Q: What does PBEsol give for monoclinic Nb₁₀CoRh in C2/m (biaxially strained by +3% in the (100) plane)?
A: The maximum first-shell bond length around cobalt is 2.803 Å and the perpendicular strain ε⊥ along the (100) normal is -3.045 %.

Q: What does r²SCAN give for orthorhombic Co₂N (dicobalt nitride) in Pnnm (biaxially strained by +0.8% in the (001) plane)?
A: The maximum first-shell bond length around cobalt is 1.881 Å and the perpendicular strain ε⊥ along the (001) normal is -0.778 %.

Task: estimate the r²SCAN result for monoclinic Ca₃CoC₄ in C2/m (biaxially strained by -1% in the (100) plane).
Answer: maximum first-shell bond length around cobalt 1.799 Å and perpendicular strain ε⊥ along the (100) normal 1.063 %

Q: What does r²SCAN give for CoGe2 in Cmce (+1.5% biaxial strain in the (100) plane)?
A: The maximum first-shell bond length around cobalt is 2.504 Å and the perpendicular strain ε⊥ along the (100) normal is -1.060 %.